1. barium copper sulfide BaCu2S2 (space group I4_1/amd), (001)-oriented surface: DFT-r2SCAN surface energy 0.37 J/m²
2. Rh2O3 (space group Immm), (150) surface: DFT-r2SCAN surface energy 1.35 J/m²
3. iron gallium germanide Fe3Ga2Ge (space group P6/mmm), (0001)-oriented surface: DFT-r2SCAN surface energy 1.57 J/m²
4. cobalt palladium sulfide CoPd3S (space group R-3c), (11-20)-oriented surface: DFT-r2SCAN surface energy 0.98 J/m²
5. Ge4Te3S (space group R3m), (11-20) surface: r2SCAN+rVV10 surface energy 0.34 J/m²
6. NbNiGe (space group Pnma), (013) surface, no spin: DFT-r2SCAN surface energy 2.19 J/m²
7. niobium chromium carbide Nb2Cr2C3 (space group R-3m), (0001)-oriented surface: DFT-r2SCAN surface energy 1.66 J/m²
8. Be4SiN4 (space group Pmma), (412)-oriented surface: DFT-r2SCAN surface energy 2.22 J/m²